Within LDA, AuSiAs (F-43m, #216) is found to have a density of states within about 0.2 eV of the Fermi level of 0.292 states/eV per atom.